Calculated properties

[rev-vdW-DF2 on r2SCAN+rVV10 geometries] amorphous SiOC (9 at.% C, no H, modeled as Si42C10O64), one Ar atom, most stable site in a single supercell, center 3.41 Å from the nearest unperturbed host atom, shortest guest–host distance d(Ar–O) = 3.42 Å (remark: not checked against measurements; the glass is a bond-switching model): solution energy E_sol (gas-phase reference, negative = bound) = -0.25 eV